DFT results

Na3SeF [Pm-3m, No. 221] by r²SCAN → density 3.09 g/cm³, energy above competing phases 17 meV/atom, cohesive energy 3.25 eV/atom